Calculated properties

MgPdAu4 (space group #12) / r2SCAN / average Bader volume of Mg: 5.5 Å^3 / average Bader volume of Pd: 16.9 Å^3 / average Bader volume of Au: 19.7 Å^3